wz-GaN:Sc (33.3 at.% of cations) with Sc in unbroken [0001] columns, no external stress, supercell composition Ga₃₂Sc₁₆N₄₈ by HSE06 (remark: this method missed its lab check) => theoretical band gap (counting any defect levels) 3.77 eV
PbTiO₃ with the perovskite structure, (001) film at +1% biaxial strain, space group Amm2 by PBEsol (remark: not checked against measurements) => theoretical band gap 1.99 eV
ZrO₂ (polar orthorhombic Pca2₁) doped with Sr on 3.12% of the cation sublattice and charge-balanced by vacancies on 1.56% of O sites, (001) epitaxial film, +1% biaxial strain, alloy modeled by one Zr₃₁SrO₆₃ SQS by HSE06 on r2SCAN+rVV10 geometries (remark: not checked against measurements) => theoretical band gap (counting any defect levels) 5.03 eV
wurtzite AlN with La on 33.3% of the cation sites, (0001) film at +1% biaxial strain, one quasi-random Al32La16N48 cell by HSE06 on r2SCAN+rVV10 geometries (remark: this method missed its lab check) => theoretical band gap (counting any defect levels) 2.86 eV
AbA BcB stacking state of parallel-aligned bilayer H-MoTe₂, out-of-plane pressure of 4 GPa, stacking labeled bottom to top, anions in uppercase by HSE06 on r2SCAN+rVV10 geometries (remark: not checked against measurements) => theoretical band gap 1.00 eV
anatase TiO2 with 2 In for Ti and 2 interstitial Li in 8 formula units, lowest arrangement found, stress-free, space group P1 by DD-PBE0 on r2SCAN+rVV10 geometries (remark: not checked against measurements) => theoretical band gap 3.92 eV
bilayer of WSSe (Se-W-S from the bottom) on MoSSe (Se-Mo-S from the bottom) in AbA CbC stacking, anion positions in capital letters, lowest plane first, strained to remove the lattice mismatch by rev-vdW-DF2 (remark: not checked against measurements) => theoretical band gap 0.79 eV
wurtzite Al0.67Sc0.33N with B on 8.33% of the cation sites, (0001) film at -1% biaxial strain, one quasi-random Al28Sc16B4N48 cell by HSE06 on r2SCAN+rVV10 geometries (remark: this method missed its lab check) => theoretical band gap (counting any defect levels) 3.73 eV
t-phase (P42/nmc) ZrO₂ with an uncompensated O-vacancy concentration of 3.12% of O sites, no external stress, supercell composition Zr₃₂O₆₂ by r2SCAN+rVV10 (remark: not checked against measurements) => theoretical band gap (counting any defect levels) 1.31 eV
a 5-layer stack of MoS2 in AbA CaC AbA BaB AbA stacking, sites lettered from the bottom, anions in capitals by HSE06 on r2SCAN+rVV10 geometries (remark: not checked against measurements) => theoretical band gap 1.50 eV
La-doped wurtzite Al₀.₆₇Sc₀.₃₃N with La on 4.17% of cation sites, fully relaxed, single Al₃₀Sc₁₆La₂N₄₈ SQS by HSE06 on r2SCAN+rVV10 geometries (remark: this method missed its lab check) => theoretical band gap (counting any defect levels) 4.09 eV
TiO₂ in the anatase structure with Ti-site substitution of 1 Si per 8 f.u., film orientation: (101), biaxial strain: +2%, space group: Cm, No. 8 by DD-PBE0 on r2SCAN+rVV10 geometries (remark: not checked against measurements) => theoretical band gap 3.29 eV
B1-MgO/B1-BeO (111) superlattice, Pc phase at zero stress, repeating sequence of 2 and 1 cation layers by DD-PBE0 on r2SCAN+rVV10 geometries (remark: not checked against measurements; the rock-salt cell is probably only metastable; the rock-salt cell is far from its ideal form; functionals give different space groups) => theoretical band gap 7.48 eV
Ga and Y co-doped wurtzite AlN (12.5% and 12.5% of cation sites, respectively), fully relaxed, single Al₃₆Ga₆Y₆N₄₈ SQS by LDA (remark: the same calculation in HSE06 missed its lab check) => theoretical band gap (counting any defect levels) 3.25 eV
orthorhombic Pca2_1 Hf₀.₅Zr₀.₅O₂ doped with Si on 6.25% of the cation sites, with uncompensated vacancies on 3.12% of the O sites, fully relaxed, single Hf₁₅Zr₁₅Si₂O₆₂ SQS by PBEsol (remark: not checked against measurements; the polar phase is strongly distorted) => theoretical band gap (counting any defect levels) 1.29 eV
polar orthorhombic (Pca21) HfO2 with Bi on 12.5% of the cation sites and compensating vacancies on 3.12% of the O sites, stress-free, one quasi-random Hf28Bi4O62 cell by HSE06 (remark: not checked against measurements) => theoretical band gap (counting any defect levels) 3.81 eV
tetragonal HfO₂ (P42/nmc), film constrained in plane to the (111) net of the polar phase, biaxially strained by +1%, in its own energetically favored orientation by LDA (remark: not checked against measurements) => theoretical band gap 4.54 eV
w-Zn₀.₆₇Mg₀.₃₃O with Li at 8.33% of the metal sites and charge-balancing vacancies at 4.17% of the O sites, fully relaxed, single Zn₂₈Mg₁₆Li₄O₄₆ SQS by HSE06 (remark: this method missed its lab check) => theoretical band gap (counting any defect levels) 3.26 eV
rutile-type TiO₂ with 2 substitutional Al on the Ti sublattice and 1 vacancy on the O sublattice per 8-formula-unit cell, lowest-energy configuration found, (101) film under -1% biaxial strain, space group P1 by DD-PBE0 on r2SCAN+rVV10 geometries (remark: not checked against measurements) => theoretical band gap 3.80 eV
brookite TiO2 with 1 Al for Ti and 1 Cl for O in 16 formula units, lowest in energy of the arrangements tried, cell shape and volume relaxed, space group P1 by HSE06 on r2SCAN+rVV10 geometries (remark: not checked against measurements; the brookite cell's phonons weren't tested) => theoretical band gap 3.97 eV
P42/nmc-phase HfO₂ whose cation sites are 9.38% Pb and whose O sites are 4.69% vacant, the vacancies compensating the dopant, fully relaxed, single Hf₂₉Pb₃O₆₁ SQS by PBEsol (remark: not checked against measurements; the tetragonal cell is distorted, and is tetragonal only on average) => theoretical band gap (counting any defect levels) 3.21 eV
Zn and Ti co-doped wurtzite Al₀.₆₇Sc₀.₃₃N (2.08% and 2.08% of cation sites, respectively), fully relaxed, single Al₃₀Sc₁₆TiZnN₄₈ SQS by LDA (remark: the same calculation in HSE06 missed its lab check) => theoretical band gap (counting any defect levels) 2.69 eV
rutile TiO2 with 1 Mg for Ti and 2 interstitial H in 8 formula units, lowest arrangement found, stress-free, space group Cm by DD-PBE0 on r2SCAN+rVV10 geometries (remark: not checked against measurements) => theoretical band gap 3.84 eV
polar orthorhombic (Pca21) HfO2 with Ga on 12.5% of the cation sites and Ta on 12.5% of the cation sites, stress-free, one quasi-random Hf24Ga4Ta4O64 cell, uniform polarization reversal through the tetragonal structure by HSE06 on r2SCAN+rVV10 geometries (remark: the tetragonal structure is distorted) => theoretical band gap (at the transition state) 5.45 eV